Calculated properties

Al32Sb16P15N (No. 82)
functional: DD-RSH-CAM with spin-orbit coupling
calculated energy band gap: 1.61 eV

Cs3As2Cl9 (No. 62)
functional: HSE06
calculated energy band gap: 3.25 eV

Zr2Fe12P7 (No. 174)
functional: r²SCAN
calculated energy band gap: 0.00 eV

In2SnTe (No. 122)
functional: HSE06
calculated energy band gap: 0.32 eV

MgIn2Te4 (I-4)
functional: G0W0 with spin-orbit coupling
calculated energy band gap: 2.10 eV

Bi3GaTa12O36 (No. 8)
functional: r2SCANh
calculated energy band gap: 4.38 eV

ordered CdTe0.5Se0.5 (No. 115)
functional: DD-r2SCANH with spin-orbit coupling
calculated energy band gap: 1.43 eV

Ge8Si15CS48 (P1)
functional: r2SCANh
calculated energy band gap: 2.68 eV

Ba3Mn2O8 (R-3m)
functional: HSE06
calculated energy band gap: 3.70 eV

Sc2NiGa3 (No. 8)
functional: r²SCAN
calculated energy band gap: 0.00 eV

Co21Ga2B6 (No. 225)
functional: r²SCAN
calculated energy band gap: 0.00 eV

monazite-type NdAsO4
functional: DD-r2SCANH
remark: 4f levels left out
calculated energy band gap: 7.69 eV